Simulation summary

Calculations on I41/amd HfSiO4(101) on C2/m Ca3V2O8(11-2) with r²SCAN+rVV10 with HSE06 band edges yield a valence offset (film less substrate) of -0.120 eV and a conduction offset (film less substrate) of 2.17 eV.
With r²SCAN+rVV10 with HSE06 band edges, we obtain for the hexagonal AgCoO2(0001)/orthorhombic FeP2(001) interface a valence offset (film less substrate) of -0.482 eV and a conduction offset (film less substrate) of 0.698 eV.
With r²SCAN+rVV10 with HSE06 band edges, we obtain for P-4m2 HgCdTe2(100) [zincblende (110)] on Fd-3m Ge(110), fit 2 a valence offset (film less substrate) of -0.692 eV and a conduction offset (film less substrate) of -0.930 eV.
Calculations on the rock-salt LiH(100)/cubic InP(110) interface with r²SCAN+rVV10 with HSE06 band edges yield a valence offset (film less substrate) of -1.49 eV and a conduction offset (film less substrate) of 1.09 eV.
With r²SCAN+rVV10 with HSE06 band edges, we obtain for the palmierite-type Ba3V2O8(0001)/cubic SrS(100) interface a valence offset (film less substrate) of -2.03 eV and a conduction offset (film less substrate) of -0.103 eV.
Calculations on Pnma Sr3GeO(010) on I4/mmm SrO2(001) with r²SCAN+rVV10 with HSE06 band edges yield a valence offset (film less substrate) of 3.97 eV and a conduction offset (film less substrate) of -0.0796 eV.
Calculations on the rhombohedral LaAlO3(11-20)/zinc-blende ZnTe(110) interface with r²SCAN+rVV10 with HSE06 band edges yield a valence offset (film less substrate) of -3.03 eV and a conduction offset (film less substrate) of 0.176 eV.
Calculations on the ilmenite-type CaSnO3(01-12)/tetragonal InGaAs2(112) [zincblende (110)] interface with r²SCAN+rVV10 with HSE06 band edges yield a valence offset (film less substrate) of -2.92 eV and a conduction offset (film less substrate) of 1.32 eV.
With r²SCAN+rVV10 with HSE06 band edges, we obtain for P-3m1 Hf2N2S(0001) on P63mc ZnO(10-10) a valence offset (film less substrate) of 1.51 eV and a conduction offset (film less substrate) of 0.733 eV.
With r²SCAN+rVV10 with HSE06 band edges, we obtain for the orthorhombic InGaN2(100) [wurtzite (11-20)]/antifluorite Be2C(111) interface a valence offset (film less substrate) of -1.40 eV and a conduction offset (film less substrate) of -1.71 eV.
Calculations on the tetragonal SrS2(112)/cubic Ge(100) interface with r²SCAN+rVV10 with HSE06 band edges yield a valence offset (film less substrate) of -1.43 eV and a conduction offset (film less substrate) of 0.270 eV.
With r²SCAN+rVV10 with HSE06 band edges, we obtain for the trigonal Cs2PtC2(10-10)/L-Mg2NF(101) interface a valence offset (film less substrate) of 1.16 eV and a conduction offset (film less substrate) of -0.994 eV.
With r²SCAN+rVV10 with HSE06 band edges, we obtain for Fm-3m RaF2(111) on Fd-3m Si(110), fit 3 a valence offset (film less substrate) of -3.78 eV and a conduction offset (film less substrate) of 2.90 eV.
With r²SCAN+rVV10 with HSE06 band edges, we obtain for Fm-3m SrO(100) on Fm-3m GeTe(100) a valence offset (film less substrate) of -2.82 eV and a conduction offset (film less substrate) of 1.68 eV.
Calculations on the orthorhombic Cs2Se3(110)/triclinic HfZrO4(110) [baddeleyite (110)] interface with r²SCAN+rVV10 with HSE06 band edges yield a valence offset (film less substrate) of 2.07 eV and a conduction offset (film less substrate) of -1.66 eV.
With r²SCAN+rVV10 with HSE06 band edges, we obtain for the orthorhombic Tl2BeF4(001)/hexagonal MoS2(0001) interface a valence offset (film less substrate) of -1.19 eV and a conduction offset (film less substrate) of 2.43 eV.
With r²SCAN+rVV10 with HSE06 band edges, we obtain for the rhombohedral Bi2Se3(0001)/hexagonal MoS2(0001) interface a valence offset (film less substrate) of -0.149 eV and a conduction offset (film less substrate) of -1.37 eV.
Calculations on Fm-3m CdF2(111) on P63/mmc MoSe2(0001) with r²SCAN+rVV10 with HSE06 band edges yield a valence offset (film less substrate) of -3.76 eV and a conduction offset (film less substrate) of 0.0619 eV.
With r²SCAN+rVV10 with HSE06 band edges, we obtain for the 1:2 ordered perovskite Ba3MgNb2O9(0001)/trigonal MgAl2C2(0001) interface a valence offset (film less substrate) of -3.63 eV and a conduction offset (film less substrate) of -1.90 eV.
With r²SCAN+rVV10 with HSE06 band edges, we obtain for the monoclinic HfSe3(10-1)/cubic Cs2SnCl6(110) interface, fit 2 a valence offset (film less substrate) of 3.50 eV and a conduction offset (film less substrate) of 0.404 eV.
With r²SCAN+rVV10 with HSE06 band edges, we obtain for the rhombohedral BaSnF6(01-12)/cubic CaO(100) interface, fit 2 a valence offset (film less substrate) of -4.89 eV and a conduction offset (film less substrate) of -2.45 eV.
With r²SCAN+rVV10 with HSE06 band edges, we obtain for Fm-3m SrF2(110) on Pn-3m Cu2O(110) a valence offset (film less substrate) of -5.17 eV and a conduction offset (film less substrate) of 1.95 eV.
With r²SCAN+rVV10 with HSE06 band edges, we obtain for P21/c La2Si2O7(011) on Fm-3m LiBr(110), fit 2 a valence offset (film less substrate) of -1.50 eV and a conduction offset (film less substrate) of -0.688 eV.
With r²SCAN+rVV10 with HSE06 band edges, we obtain for Amm2 BaTiO3(100) on R-3m Cs2O(10-14) a valence offset (film less substrate) of -1.09 eV and a conduction offset (film less substrate) of 0.162 eV.
Calculations on the cubic IrP3(100)/cubic GaAs(100) interface, fit 2 with r²SCAN+rVV10 with HSE06 band edges yield a valence offset (film less substrate) of 0.873 eV and a conduction offset (film less substrate) of 0.263 eV.
Calculations on the cubic YNiBi(100)/tetragonal Cu2CdSiTe4(001) interface with r²SCAN+rVV10 with HSE06 band edges yield a valence offset (film less substrate) of 0.993 eV and a conduction offset (film less substrate) of 0.0726 eV.
Calculations on F-43m AlSb(111)B on R-3c Ga2O3(0001) with r²SCAN+rVV10 with HSE06 band edges yield a valence offset (film less substrate) of 3.84 eV and a conduction offset (film less substrate) of 0.759 eV.
With r²SCAN+rVV10 with HSE06 band edges, we obtain for the tetragonal KInTe2(110)/hexagonal SrIn2P2(0001) interface a valence offset (film less substrate) of -1.25 eV and a conduction offset (film less substrate) of -0.641 eV.
Calculations on the tetragonal HfO2(100)/cubic BaSnO3(110) interface, fit 2 with r²SCAN+rVV10 with HSE06 band edges yield a valence offset (film less substrate) of 0.153 eV and a conduction offset (film less substrate) of 3.87 eV.
With r²SCAN+rVV10 with HSE06 band edges, we obtain for the tetragonal AgTaF6(001)/aragonite-type LaBO3(101) interface a valence offset (film less substrate) of -1.04 eV and a conduction offset (film less substrate) of -2.58 eV.
Calculations on the tetragonal Cu2CdSiTe4(001)/tetragonal Cu2HgSiTe4(001) interface with r²SCAN+rVV10 with HSE06 band edges yield a valence offset (film less substrate) of -0.0678 eV and a conduction offset (film less substrate) of 0.378 eV.
Calculations on the half-Heusler TaRuSb(110)/orthorhombic Sc2Se3(001) interface with r²SCAN+rVV10 with HSE06 band edges yield a valence offset (film less substrate) of 0.401 eV and a conduction offset (film less substrate) of 0.398 eV.